DFT results

| crystal | system | method | remark | Hill bulk modulus [GPa] | Hill shear modulus [GPa] |
|---|---|---|---|---|---|
| polar orthorhombic (Pca21) Hf₀.₅Zr₀.₅O₂ with Sr on 6.25% of the cation sites and Nb on 12.5% of the cation sites | cell and ions relaxed to zero stress, single Hf₁₃Zr₁₃Nb₄Sr₂O₆₄ SQS cell | LDA | not checked against measurements | 217 | 99 |
| Pca2₁ Hf₀.₅Zr₀.₅O₂ with 6.25% Sc on cation sites and 3.12% Cl on anion sites | cell and ions relaxed to zero stress, single Hf₁₅Zr₁₅Sc₂O₆₂Cl₂ SQS cell | r2SCAN | not checked against measurements | 194 | 104 |